First-principles data

According to PET-MAD-S 1.6 (machine-learned potential), HgMoF6 (space group #166) (remark: doubtful: it includes the strain energy of another functional's geometry) has a formation energy of -2.32 eV/atom.

At the r²SCAN+rVV10 level, Ta5WV4 (space group #123) shows a density of states within about 0.2 eV of the Fermi level of 1.440 states/eV per atom.